| formula | space group | functional | result |
|---|---|---|---|
| Na2Mn2Br7 | C2/m | r2SCAN+U+rVV10 | electron mass (at 9° from [10−1]) 0.58 m_e; electron mass (along b) 1.3 m_e; electron mass (at 2° from [101]) 3.0 m_e |
| SiCl2 | C2/c | r2SCAN+rVV10 shifted to the HSE06 gap | onset of direct absorption at 1 per μm 4.93 eV; calculated onset above band gap 1.35 eV; onset of direct absorption at 10 per μm 5.32 eV; direct absorption at 589 nm 0.00 per μm; efficiency of an ideal solar cell 0.5 μm thick by direct absorption 0.1 % |